Computed values

## the aqueous cleavage of the Si-N bond of SiF3-N(SiH3)2 (a cluster model of silicon nitride) by water, 6 further explicit waters, in pure water, an alternative to the lowest path found, associative path
PBE0-D3(BJ)/SMD//B3LYP-D4 results
remark: this method missed its lab check; ωB97M-V's Si-N barriers are far below those from measured etch rates
activation free energy at 25 °C (largest rise from the reactants or any earlier minimum): 41.3 kJ/mol